Calculated properties

[PBEsol ΔSCF on r²SCAN+rVV10 geometries] bare TiN(100), surface Ti atom (bonded to 5 N, and to C of the adsorbate; 0.1 Å above the adsorbate-free surface's top heavy atom) beside intact adsorbed CH3, coverage 0.86 per nm² (remark: its lab check passed, but had no case like this): ΔBE(Ti 2p3/2) vs. the substrate peak = 0.27 eV
[PBEsol ΔSCF on r²SCAN+rVV10 geometries] anatase TiO2(001) hydroxylated to 4.7 terminal OH groups/nm², surface Ti atom (bonded to 5 O, and to Cl of the adsorbate; 1.6 Å below the adsorbate-free surface's top heavy atom; one of 2 alike) beside intact adsorbed Si(nPr)Cl3, coverage 0.78 × 10¹⁴ cm⁻² (remark: its lab check passed, but had no case like this; the real surface's full reconstruction is left out; less sure for a transition metal in a compound): ΔBE(Ti 2p3/2) vs. the substrate peak = -0.06 eV
[r²SCAN ΔSCF on r²SCAN+rVV10 geometries] clean (111) surface of iridium, Ti atom (in C6H18N3Ti; bonded to 3 N, and to 3 Ir of the surface) of the adsorbed product of the step Ti(NMe2)4 → Ti(NMe2)3* + NMe2*, coverage 0.98 × 10¹⁴ cm⁻² (remark: not checked against measurements; the product may have lower forms; less sure for a transition metal in a compound): core-level Ti 2p3/2 binding-energy shift (relative to Ti bonded to 4 N in gaseous Ti(NMe2)4, after adding the adsorbate-free surface's work function) = -0.18 eV, initial-state part of the Ti 2p3/2 shift (relative to Ti bonded to 4 N in gaseous Ti(NMe2)4, after adding the adsorbate-free surface's work function) = 2.50 eV, final-state (screening) part of the Ti 2p3/2 shift (relative to Ti bonded to 4 N in gaseous Ti(NMe2)4, after adding the adsorbate-free surface's work function) = -2.68 eV